First-principles data

* ZnO (zinc monoxide) in P6₃mc, No. 186, wurtzite phase, under uniaxial compressive stress in the [0001] direction: r²SCAN volume change (at 0.8% compressive strain) -0.3 %, volume change (at 2% compressive strain) -0.7 %, volume change (at 4% compressive strain) -1.3 %, volume change (at 6% compressive strain) -2.0 %, volume change (at 8% compressive strain) -2.7 %, volume change (at 8.8% compressive strain) -2.9 %